DFT results

| crystal | symmetry | system | method | electron work function [eV] |
|---|---|---|---|---|
| ZrRhCu(001) slab | P4/nmm | - | r²SCAN | 4.18 |
| Mo2MnB2 | P4/mbm | (201) surface | r²SCAN | 4.62 |
| HfIrZn | Cmcm | (041) surface | r²SCAN | 3.63 |
| Sc3AgS(110) slab | Pnma | - | r²SCAN | 3.29 |
| Ti4MoRe5(215) slab | P4/mmm | - | r²SCAN | 4.14 |
| Ti2PtGa(111) slab | P4/mmm | - | r²SCAN | 4.48 |
| FeSi-type ReSi(100) slab | - | - | r²SCAN | 4.63 |
| IrAl3 | P63/mmc | (10-10) surface | r²SCAN | 3.73 |
| AlHf4N3(10-12) slab | P63/mmc | - | PBEsol | 3.30 |
| TbCuAsH(103) slab | P4/nmm | - | r²SCAN | 3.77 |
| SrCu4Si3(210) slab | P4/mmm | - | r²SCAN | 3.73 |
| Lu5Pb3 | P63/mcm | (10-10) surface | r²SCAN | 4.29 |
| PdPtSi2 | P21/m | (011) surface | r²SCAN | 4.91 |
| Tm2CdPb3(111) slab | Cmmm | - | r²SCAN | 3.81 |
| SrAg2Bi2(001) slab | P4/nmm | - | r²SCAN | 4.55 |
| CaPtCd(112) slab | Pnma | - | r²SCAN | 3.60 |
| Co3Al2Si | P-3m1 | (10-10) surface | r²SCAN | 4.60 |
| YGa6(101) slab | P4/nbm | - | r²SCAN | 3.97 |
| Sc3RuC4(100) slab | Immm | - | r²SCAN | 3.55 |
| LiRhSnO4(011) slab | Imma | - | r²SCAN | 5.15 |
| CsAu3Te3(211) slab | Pm-3n | - | r2SCAN+rVV10 | 4.70 |
| Y2Cu2In | P4/mbm | (201) surface | r²SCAN | 3.46 |
| TaMo4 | I4/m | (101) surface | r²SCAN | 3.83 |
| Y6IrS5(131) slab | C2/m | - | r²SCAN | 2.84 |